Relaxed structures from a DFT study of interstitial H at the perfect screw dislocation in SiC (F-43m)

They can include metastable forms and reference structures, such as a clean host or a free molecule. Learned potentials proposed many of the starting structures, and made any amorphous part.

The defect in the dipole's cell (C288HSi288, charge -1), relaxed in r2SCAN:
577
Lattice="16.3671 -15.1168 1.5399 15.8743 15.1168 -1.5401 0 0 12.3218" pbc="T T T"
Si 23.152 7.868 -0.745
C 10.641 7.189 -0.571
C 21.358 7.277 -0.588
Si 10.643 5.306 -0.52
Si 12.422 7.831 -0.464
Si 19.55 10.426 -0.46
C 14.235 4.706 -0.383
C 19.58 4.758 -0.437
Si 16.011 5.356 -0.377
C 16.001 7.243 -0.41
Si 17.779 7.89 -0.439
C 12.42 9.715 -0.436
C 17.771 9.779 -0.398
Si 14.192 10.366 -0.365
Si 14.263 2.82 -0.274
C 14.174 12.251 -0.254
Si 15.935 12.91 -0.222
C 10.921 -0.394 0.046
Si 26.057 0.247 -0.014
Si 31.334 0.305 0.017
C 15.88 14.796 -0.029
Si 4.423 0.37 0.068
Si 23.052 0.447 0.174
C 19.767 -2.811 0.307
Si 10.876 -2.282 0.295
C 4.374 2.25 0.297
Si 27.69 2.785 0.338
Si 21.542 -2.155 0.361
C 25.918 2.129 0.447
C 9.127 -2.991 0.523
Si 6.147 2.87 0.503
Si 9.094 -4.82 0.602
C 6.143 4.755 0.581
C 23.403 -5.345 0.666
Si 24.062 5.344 0.7
C 24.064 7.234 0.742
C 7.283 -5.362 0.843
Si 7.938 5.34 0.814
C 7.944 7.226 0.769
Si 25.196 -4.757 0.923
C 22.255 4.797 0.931
Si 9.742 7.82 0.931
C 25.186 -2.868 1.017
Si 22.258 2.938 1.019
Si 20.461 7.91 0.988
C 20.459 9.802 1.035
Si 5.422 -2.136 1.144
C 8.27 -0.462 1.12
C 9.805 2.143 1.073
C 11.553 4.68 1.064
Si 13.332 5.325 1.132
Si 18.684 5.382 1.111
C 13.324 7.21 1.093
C 18.678 7.271 1.085
Si 15.101 7.859 1.13
Si 11.523 10.336 1.096
C 3.651 -2.798 1.201
Si 26.962 -2.261 1.229
C 20.492 2.25 1.219
Si 11.576 2.794 1.176
C 16.907 4.736 1.172
C 15.093 9.745 1.166
Si 16.866 10.397 1.168
C 15.162 2.193 1.303
Si 16.929 2.849 1.279
C 16.841 12.283 1.281
C 26.902 -0.381 1.517
C 18.736 -0.292 1.533
Si 1.751 0.34 1.548
Si 9.947 0.265 1.46
Si 15.22 0.306 1.505
Si 20.475 0.354 1.454
C 13.468 -0.352 1.553
C 5.32 -0.255 1.575
Si 28.673 0.275 1.569
Si 13.517 -2.237 1.745
C 15.41 -12.923 1.75
Si 17.175 -12.267 1.772
C 17.079 -2.834 1.765
Si 18.846 -2.175 1.78
C 28.61 2.162 1.82
Si 3.475 2.876 1.84
C 17.155 -10.38 1.878
Si 13.575 -9.794 1.918
Si 18.93 -9.732 1.939
Si 15.345 -7.258 1.919
C 15.335 -5.371 1.881
Si 17.111 -4.72 1.879
C 11.753 -2.89 1.851
C 11.796 -10.438 1.987
C 13.567 -7.905 1.956
C 18.926 -7.845 1.965
C 20.706 -5.315 2.014
Si 11.763 -4.774 1.957
C 22.503 -2.785 2.047
Si 8.18 -2.25 2.009
Si 9.983 -7.288 2.123
Si 20.71 -7.204 2.062
C 9.984 -5.408 2.122
Si 22.5 -4.688 2.141
Si 6.999 0.445 2.105
C 7.053 2.308 2.095
Si 24.978 2.816 2.122
C 24.979 4.706 2.172
Si 23.154 7.881 2.336
Si 6.376 -4.695 2.445
C 8.859 4.694 2.428
C 26.115 -5.426 2.474
C 6.385 -2.792 2.539
C 23.167 2.359 2.538
Si 8.86 2.804 2.493
Si 21.355 5.408 2.507
C 10.643 7.191 2.513
C 21.358 7.289 2.496
Si 24.303 -2.249 2.58
Si 23.066 0.491 2.556
C 19.578 4.765 2.644
Si 10.648 5.309 2.561
Si 12.424 7.831 2.617
Si 17.778 7.889 2.642
C 12.422 9.714 2.646
Si 19.548 10.422 2.621
C 27.887 -2.899 2.747
C 14.231 4.701 2.699
Si 16.008 5.353 2.704
C 15.999 7.241 2.671
C 17.769 9.777 2.683
Si 14.194 10.365 2.716
Si 2.73 -2.175 2.806
Si 29.646 -2.24 2.848
C 12.48 2.159 2.78
C 17.822 2.228 2.839
Si 14.255 2.813 2.808
Si 19.591 2.877 2.753
C 14.178 12.251 2.827
Si 15.938 12.911 2.86
C 29.611 -0.354 3.048
C 21.399 -0.253 3.03
Si 12.532 0.278 3.043
Si 17.854 0.34 3.035
C 10.729 -0.377 3.132
C 2.635 -0.291 3.054
C 16.111 -0.322 3.071
Si 31.354 0.306 3.087
Si 4.367 0.361 3.139
C 15.885 14.797 3.056
Si 26.067 0.268 3.157
C 18.077 -12.891 3.29
Si 14.504 -12.302 3.327
C 14.415 -2.867 3.301
Si 16.177 -2.207 3.268
C 14.48 -10.412 3.434
Si 16.255 -9.762 3.428
C 18.014 -5.338 3.446
Si 14.438 -4.752 3.413
C 19.764 -2.798 3.386
Si 10.833 -2.253 3.375
Si 21.537 -2.129 3.447
C 4.373 2.251 3.378
Si 27.698 2.793 3.423
C 19.828 -10.357 3.487
C 16.245 -7.874 3.46
Si 12.669 -7.285 3.514
Si 18.025 -7.226 3.488
C 12.665 -5.401 3.483
Si 19.796 -4.689 3.508
C 24.375 -0.449 3.477
C 25.927 2.148 3.533
Si 10.894 -9.806 3.573
Si 21.608 -9.725 3.626
C 10.89 -7.923 3.619
C 21.608 -7.845 3.634
C 9.045 -2.819 3.599
Si 6.137 2.924 3.593
C 23.408 -5.365 3.742
Si 9.064 -4.743 3.679
C 6.139 4.783 3.669
Si 23.402 -7.246 3.793
Si 24.052 5.346 3.782
C 24.061 7.236 3.82
C 7.279 -5.342 3.924
Si 7.942 5.345 3.896
C 7.946 7.228 3.851
Si 25.221 -4.82 3.984
C 22.248 4.79 4.016
Si 9.743 7.82 4.02
C 25.252 -2.989 4.059
Si 22.253 2.912 4.093
C 11.547 4.671 4.149
Si 20.457 7.911 4.072
C 20.452 9.796 4.119
Si 5.423 -2.157 4.223
C 9.785 2.116 4.177
Si 13.33 5.32 4.215
Si 18.682 5.383 4.193
C 13.322 7.208 4.176
C 18.676 7.271 4.167
Si 15.101 7.858 4.212
C 15.093 9.745 4.248
Si 11.524 10.333 4.18
C 3.65 -2.808 4.28
Si 27.002 -2.283 4.298
C 20.483 2.255 4.294
Si 11.567 2.779 4.266
C 16.906 4.737 4.254
Si 16.868 10.398 4.25
C 15.161 2.193 4.383
Si 16.928 2.85 4.36
C 16.844 12.286 4.363
Si 20.499 0.362 4.517
C 13.466 -0.355 4.603
C 27.04 -0.397 4.561
C 5.26 -0.289 4.633
C 18.741 -0.283 4.602
Si 1.758 0.34 4.639
Si 15.215 0.305 4.57
Si 28.74 0.273 4.637
Si 6.98 0.418 4.622
Si 9.9 0.241 4.719
C 15.416 -12.924 4.829
C 17.078 -2.832 4.846
Si 13.512 -2.241 4.814
Si 17.178 -12.268 4.852
C 11.748 -2.895 4.909
Si 18.845 -2.167 4.86
C 28.623 2.159 4.896
Si 3.476 2.877 4.924
C 17.156 -10.381 4.958
Si 13.577 -9.791 5.001
Si 18.93 -9.735 5.02
C 13.568 -7.903 5.039
C 18.923 -7.85 5.045
Si 15.346 -7.257 5.001
C 15.335 -5.37 4.964
Si 11.761 -4.778 5.026
Si 17.11 -4.718 4.961
C 11.799 -10.433 5.071
Si 20.707 -7.214 5.14
C 20.699 -5.33 5.09
C 22.486 -2.829 5.096
Si 9.981 -7.288 5.186
C 9.981 -5.407 5.172
Si 22.49 -4.713 5.212
C 24.364 -0.462 5.181
C 7.043 2.241 5.154
Si 24.951 2.797 5.188
Si 8.174 -2.3 5.267
C 24.967 4.696 5.25
Si 23.151 7.874 5.418
Si 6.366 -4.707 5.535
Si 24.297 -2.306 5.478
C 8.85 4.69 5.508
C 26.116 -5.43 5.565
C 6.367 -2.819 5.642
C 8.263 -0.471 5.607
C 23.146 2.281 5.577
Si 8.84 2.798 5.572
Si 10.643 5.306 5.644
Si 21.354 5.408 5.583
C 10.641 7.188 5.596
C 21.355 7.287 5.577
C 19.577 4.764 5.726
Si 12.423 7.83 5.7
Si 17.779 7.891 5.725
C 12.421 9.713 5.729
Si 19.55 10.427 5.704
C 27.892 -2.905 5.832
Si 19.593 2.876 5.83
C 14.236 4.706 5.781
Si 16.011 5.356 5.786
C 16.001 7.243 5.753
C 17.771 9.78 5.766
Si 14.192 10.365 5.799
Si 2.734 -2.169 5.888
Si 29.648 -2.242 5.932
C 12.499 2.162 5.863
C 17.823 2.227 5.922
Si 14.263 2.82 5.89
C 14.176 12.249 5.911
Si 15.936 12.91 5.942
C 29.625 -0.357 6.136
C 2.664 -0.285 6.143
C 21.318 -0.322 6.064
Si 26.021 0.231 6.063
Si 12.616 0.278 6.123
Si 17.856 0.339 6.109
Si 23.012 0.461 6.079
C 15.884 14.796 6.137
C 10.921 -0.393 6.209
C 16.1 -0.32 6.153
Si 31.358 0.306 6.174
Si 4.424 0.37 6.23
Si 16.173 -2.206 6.349
C 18.079 -12.89 6.372
Si 14.51 -12.299 6.407
C 14.406 -2.863 6.382
C 14.482 -10.412 6.514
Si 16.256 -9.762 6.508
C 16.245 -7.876 6.54
C 18.011 -5.344 6.526
Si 14.433 -4.75 6.494
C 19.756 -2.818 6.462
Si 10.876 -2.281 6.457
Si 21.528 -2.166 6.504
C 4.375 2.25 6.459
Si 27.681 2.773 6.493
C 19.829 -10.356 6.569
Si 12.664 -7.283 6.595
Si 18.024 -7.229 6.568
C 12.656 -5.395 6.564
Si 19.792 -4.701 6.586
C 25.898 2.114 6.587
Si 10.883 -9.807 6.654
Si 21.607 -9.718 6.717
C 10.88 -7.913 6.699
C 21.608 -7.839 6.719
C 9.127 -2.99 6.685
Si 6.148 2.871 6.664
C 6.144 4.756 6.743
C 23.404 -5.355 6.819
Si 9.094 -4.818 6.764
Si 23.403 -7.239 6.874
Si 24.059 5.345 6.862
C 7.943 7.23 6.931
C 24.063 7.235 6.903
C 7.283 -5.359 7.005
Si 25.201 -4.764 7.048
Si 7.938 5.343 6.975
C 25.201 -2.888 7.092
C 22.254 4.791 7.086
Si 9.736 7.835 7.092
C 9.805 2.144 7.236
Si 22.265 2.924 7.163
C 11.552 4.683 7.229
C 18.679 7.271 7.249
Si 20.462 7.909 7.154
C 20.459 9.801 7.2
Si 5.422 -2.135 7.307
C 8.27 -0.461 7.282
Si 11.576 2.795 7.339
C 16.908 4.737 7.336
Si 13.332 5.326 7.295
Si 18.686 5.382 7.275
C 13.323 7.212 7.258
Si 15.1 7.86 7.294
C 15.091 9.746 7.331
Si 11.515 10.347 7.255
Si 16.864 10.397 7.332
C 3.651 -2.798 7.364
Si 26.973 -2.259 7.359
C 20.496 2.246 7.368
Si 16.932 2.849 7.444
C 16.838 12.283 7.446
C 15.164 2.193 7.468
C 26.946 -0.383 7.589
Si 9.947 0.266 7.623
Si 20.481 0.349 7.589
C 13.47 -0.352 7.718
C 5.319 -0.255 7.738
C 18.739 -0.295 7.686
Si 1.753 0.34 7.712
Si 15.223 0.306 7.672
Si 28.69 0.271 7.692
C 15.417 -12.923 7.911
Si 17.178 -12.266 7.933
C 17.081 -2.835 7.926
Si 13.517 -2.237 7.908
Si 18.85 -2.176 7.94
C 17.156 -10.379 8.039
C 15.334 -5.372 8.042
Si 17.111 -4.72 8.04
C 11.753 -2.89 8.013
C 28.608 2.158 7.972
Si 3.476 2.877 8.002
C 11.791 -10.445 8.145
Si 13.572 -9.798 8.079
Si 18.931 -9.733 8.1
C 13.565 -7.908 8.116
C 18.925 -7.847 8.126
Si 15.344 -7.259 8.08
Si 11.763 -4.775 8.119
Si 20.709 -7.206 8.221
C 20.704 -5.322 8.17
C 22.499 -2.805 8.171
Si 8.181 -2.249 8.171
Si 9.982 -7.288 8.285
C 9.984 -5.408 8.283
Si 22.497 -4.692 8.291
Si 6.998 0.446 8.267
C 7.053 2.31 8.257
Si 24.974 2.799 8.273
C 24.98 4.697 8.327
Si 23.074 0.48 8.469
Si 23.155 7.876 8.498
C 26.104 -5.404 8.631
Si 6.377 -4.695 8.608
Si 24.311 -2.24 8.602
C 8.859 4.698 8.589
C 6.386 -2.792 8.701
C 23.181 2.329 8.668
Si 8.859 2.807 8.655
Si 10.645 5.318 8.723
Si 21.365 5.389 8.671
C 10.638 7.206 8.675
C 21.362 7.277 8.66
C 19.584 4.757 8.806
C 15.999 7.241 8.833
Si 12.42 7.839 8.779
Si 17.778 7.888 8.805
C 12.413 9.723 8.809
C 17.769 9.776 8.845
Si 19.548 10.421 8.784
C 27.872 -2.89 8.903
C 24.449 -0.492 8.928
C 12.48 2.159 8.942
Si 19.605 2.869 8.912
C 14.231 4.702 8.861
Si 16.009 5.353 8.866
Si 14.187 10.37 8.879
Si 2.727 -2.175 8.97
Si 29.633 -2.237 9.007
C 17.833 2.224 9.002
Si 14.256 2.814 8.971
C 14.164 12.255 8.991
Si 15.928 12.911 9.023
C 21.437 -0.249 9.149
C 29.594 -0.352 9.204
C 2.632 -0.292 9.22
C 16.125 -0.322 9.238
Si 26.046 0.244 9.21
Si 12.533 0.278 9.206
Si 17.876 0.336 9.2
Si 31.343 0.306 9.248
C 15.869 14.797 9.221
C 10.729 -0.377 9.294
Si 4.365 0.361 9.302
Si 16.183 -2.208 9.431
C 18.078 -12.89 9.452
Si 14.501 -12.302 9.485
C 14.419 -2.867 9.463
C 19.783 -2.795 9.543
Si 10.833 -2.253 9.537
C 4.373 2.252 9.54
C 14.479 -10.413 9.594
C 19.829 -10.356 9.648
Si 16.254 -9.762 9.588
C 16.246 -7.874 9.621
Si 18.026 -7.224 9.649
C 12.665 -5.402 9.644
C 18.018 -5.336 9.606
Si 14.439 -4.752 9.574
Si 21.572 -2.123 9.582
Si 27.686 2.782 9.58
Si 10.89 -9.812 9.732
Si 12.668 -7.288 9.675
Si 19.803 -4.686 9.665
C 25.918 2.128 9.683
Si 21.609 -9.722 9.788
C 10.889 -7.926 9.779
C 21.609 -7.842 9.795
Si 9.064 -4.745 9.841
C 9.045 -2.82 9.761
Si 6.136 2.926 9.755
C 6.139 4.786 9.83
C 23.403 -5.354 9.901
Si 24.059 5.33 9.94
Si 23.401 -7.236 9.953
C 7.943 7.236 10.013
C 24.062 7.226 9.981
C 7.279 -5.346 10.086
Si 25.206 -4.776 10.141
Si 7.941 5.351 10.057
C 25.219 -2.931 10.206
C 22.264 4.749 10.179
Si 9.736 7.839 10.182
Si 20.459 7.905 10.232
C 9.785 2.117 10.337
Si 22.282 2.852 10.264
C 11.546 4.673 10.307
C 13.321 7.21 10.334
C 18.677 7.266 10.327
C 20.452 9.792 10.279
Si 11.513 10.347 10.343
C 3.65 -2.808 10.442
Si 5.423 -2.157 10.384
Si 11.566 2.78 10.425
C 16.908 4.735 10.414
Si 13.329 5.322 10.374
Si 18.685 5.378 10.353
Si 15.1 7.86 10.372
C 15.092 9.747 10.407
Si 16.866 10.398 10.41
Si 26.972 -2.262 10.453
C 15.164 2.192 10.543
C 20.501 2.246 10.458
Si 16.933 2.847 10.52
C 16.841 12.286 10.522
C 26.982 -0.381 10.711
H 24.347 -0.266 10.745
Si 15.22 0.304 10.731
Si 20.56 0.364 10.671
C 13.469 -0.355 10.764
C 5.26 -0.29 10.794
C 18.786 -0.286 10.768
Si 1.749 0.34 10.803
Si 28.7 0.273 10.789
Si 6.979 0.419 10.783
Si 9.9 0.241 10.88
C 15.411 -12.923 10.989
Si 17.175 -12.268 11.012
C 17.089 -2.83 11.007
Si 13.514 -2.241 10.975
Si 18.862 -2.168 11.018
C 17.155 -10.381 11.119
C 15.337 -5.369 11.125
Si 17.115 -4.717 11.121
C 11.749 -2.897 11.069
C 28.615 2.161 11.057
Si 3.473 2.877 11.085
C 11.796 -10.439 11.229
Si 13.574 -9.795 11.161
Si 18.931 -9.733 11.18
C 13.568 -7.905 11.199
C 18.925 -7.848 11.206
Si 15.346 -7.257 11.161
Si 11.761 -4.78 11.187
Si 9.981 -7.293 11.347
Si 20.709 -7.209 11.301
C 9.981 -5.411 11.332
C 20.703 -5.323 11.252
C 22.497 -2.808 11.27
C 7.043 2.241 11.315
Si 22.493 -4.696 11.373
Si 8.173 -2.301 11.428
Si 24.962 2.774 11.357
C 24.969 4.682 11.412
C 26.1 -5.398 11.733
Si 6.366 -4.71 11.695
Si 24.305 -2.295 11.696
Si 8.839 2.798 11.732
C 8.85 4.69 11.667
Si 21.36 5.395 11.738
C 6.367 -2.821 11.803
C 8.262 -0.471 11.767
C 24.435 -0.477 11.843
C 23.162 2.231 11.796
C 27.866 -2.889 12.001
Si 2.733 -2.169 12.048
C 12.498 2.162 12.021
Si 19.6 2.87 11.99
Si 29.628 -2.237 12.097
C 17.828 2.224 12.081
C 29.582 -0.353 12.307
C 2.662 -0.285 12.302
C 16.11 -0.32 12.311
C 21.367 -0.298 12.285
Si 12.615 0.277 12.281
Si 17.871 0.337 12.267
C 18.075 -12.89 12.533
C 14.409 -2.862 12.541
Si 16.177 -2.206 12.507
Si 14.503 -12.3 12.567
C 14.481 -10.412 12.675
C 19.828 -10.355 12.73
Si 16.255 -9.762 12.668
C 16.247 -7.875 12.701
Si 18.025 -7.227 12.729
C 12.657 -5.396 12.725
C 18.015 -5.341 12.688
Si 14.434 -4.749 12.654
Si 19.796 -4.694 12.748
Si 10.885 -9.812 12.813
Si 12.664 -7.284 12.755
Si 21.607 -9.716 12.878
C 10.88 -7.916 12.86
C 21.608 -7.836 12.881
Si 23.402 -7.234 13.037
